Calculated properties

MACE-MPA-0 (machine-learned potential) gives B2AsN [No. 115] ((001) biaxial strain, ε = +1%) (remark: doubtful: it relaxed to a cell whose proportions differ from the given one's by over 8%) an average volume per atom of 10 Å³/atom.